Calculated properties

According to r2SCAN+rVV10, C14H14O4 in P-1 has a V/N of 8 Å^3/atom.
According to r2SCAN+U, triclinic LaBi4Fe5O15 in P1 has a per-atom electron population of the occupied La(5d) states of 1.1, an occupied La 5d band centre relative to the VBM of -3.07 eV, a per-atom electron population of the occupied La(4f) states of 0.2, an occupied La 4f band centre relative to the VBM of -2.15 eV, a per-atom electron population of the occupied Bi(6s) states of 1.8 and an occupied Bi 6s band centre relative to the VBM of -8.40 eV.
According to DFT (r2SCAN), monoclinic NaMnPaN3 in C2/m has a size of the spin moment per manganese atom with spin-orbit interaction included of 2.86 μ_B.
According to r2SCAN+rVV10 shifted to the HSE06 gap, tetragonal Fr2SeBr4 in I4/mmm has a direct absorption edge (α = 1 μm⁻¹) of 3.96 eV, a computed absorption edge offset above Eg of 1.04 eV, a direct absorption edge (α = 10 μm⁻¹) of 4.02 eV, an α_dir(589 nm) of 0.00 per μm and a η_max of an ideal 0.5 μm thick solar cell (direct transitions only) of 1.0 %.
At the DFT (r2SCAN) level, tetragonal Nb2PdAl in P4/mmm (remark: elastically unstable) shows an elastic stiffness C11 of 171 GPa, an elastic stiffness C12 of 212 GPa, an elastic stiffness C13 of 132 GPa, an elastic stiffness C33 of 262 GPa, an elastic stiffness C44 of 94.5 GPa and an elastic stiffness C66 of 92.0 GPa.
At the DFT (r2SCAN) level, Mg2HfPd3 in Cmmm shows a hyperbolic bandwidth of 0.00 eV and a mean ε2 over 800–2500 nm (interband only, no Drude term) of 31.
At the DFT (r2SCAN) level, monoclinic Au3InGa2 in P21/m shows an Au-5d N(EF) per eV per Au atom of 0.083, an In-5s N(EF) per eV per In atom of 0.13, an In-5p N(EF) per eV per In atom of 0.29, a Ga-4s N(EF) per eV per Ga atom of 0.092 and a Ga-4p N(EF) per eV per Ga atom of 0.37.
According to hybrid DFT (HSE06), triclinic AsSO5 in P-1 has a computed smallest direct band-gap energy Eg,dir of 3.03 eV and a computed band gap in the presence of spin-orbit coupling of 3.02 eV.
According to r2SCAN+rVV10, triclinic C14H15N3S in P-1 has an effective mass of electrons (18° from the normal to the a–c plane) of 1.3 m₀, a me* at 12° from [1−11] of 1.8 m₀ and a me* at 11° from [10−1] of 5.0 m₀.
According to r2SCAN+rVV10, monoclinic C3H6N2O4 in P21/c has a minimum hydrogen–nitrogen bond distance d_min of 1.03 angstrom, a minimum carbon–hydrogen bond distance d_min of 1.09 angstrom, a minimum carbon–oxygen bond distance d_min of 1.21 angstrom and a minimum oxygen–nitrogen bond distance d_min of 1.22 angstrom.
At the r2SCAN+SOC level, hexagonal Ca3SbN in P63/mmc shows a valence-band spin splitting of 0.00 meV, a VB spin-splitting coefficient α of 0.00 eV Å, a CB spin splitting of 0.00 meV and a CB spin-splitting coefficient α of 0.00 eV Å.
According to DFT (r2SCAN), rhombohedral CsKGa2H8 in R-3 has a V/N of 18 Å^3/atom.
At the DFT (r2SCAN) level, orthorhombic TaZn5 in Cmmm shows a bulk modulus K of 123 GPa.
At the DFT (r2SCAN) level, tetragonal SrY2Ag in P4mm shows a real part of the dielectric function at 633 nm of -2.0 and an absorptive part ε2 of the complex permittivity for 633 nm light of 15.
At the DFT (r2SCAN) level, tetragonal Ta5MoMn4 in P4/mmm shows an average partial charge on tantalum by Bader partitioning of 0.71 e, an average partial charge on molybdenum by Bader partitioning of -0.62 e and an average partial charge on manganese by Bader partitioning of -0.73 e.
According to DFT (r2SCAN), NaLiAlF5 in C2/c has an effective mass of electrons of 0.62 m₀.
At the DFT (r2SCAN) level, Pd4BiAs in P21/m shows a minimum palladium–arsenic bond distance d_min of 2.41 angstrom and a minimum palladium–bismuth bond distance d_min of 2.81 angstrom.
At the DFT (r2SCAN) level, tetragonal V7Au in I4/mmm shows a wavelength of the dip in R(λ) of 500 nm and a reflectivity at the dip of 51 %.
At the DFT (r2SCAN) level, cubic W7Mo in Im-3m shows a minimum tungsten–molybdenum bond distance d_min of 2.74 angstrom and a W–W nearest-neighbor distance of 2.74 angstrom.
According to r2SCAN+U+rVV10, monoclinic KCuPuBr6 in C2/c has a net magnetic moment μ of 0.4 μB per atom.
At the r2SCAN+rVV10 level, Bi3OTe3 in P63/m shows a crystal density of 7.51 g/cm³.
At the DFT (r2SCAN) level, stannite-type copper cobalt tin selenide shows a copper electric field gradient (Vzz) of -0.99 ×10²¹ V/m², a quadrupole asymmetry parameter for copper of 0.06, a modulus of the copper nuclear quadrupole coupling e²Qq/h of 5.28 MHz, a max. NQR freq. (Cu) of 2.64 MHz, a cobalt electric field gradient (Vzz) of 1.19 ×10²¹ V/m² and a quadrupole asymmetry parameter for cobalt of 0.04.
At the r2SCAN+rVV10 level, tetragonal Cs2PuCl4 in I4/mmm shows a V/N of 37 Å^3/atom.
According to hybrid DFT (HSE06), monoclinic dibarium ferrite (Ba2Fe2O5) in C2/c has a computed smallest direct band-gap energy Eg,dir of 4.44 eV.